- rock-salt ScN: PET-MAD-S 1.6 (machine-learned potential) formation energy from the elements -2.2 eV/atom; vs measured: formation enthalpy = -284.5 kJ/mol (single crystal, 298 K)
- TiAu3 (space group I4/mmm), (100) surface, 6.4 Å film: PET-OMat-S (machine-learned potential) surface energy σ 1.3 J/m2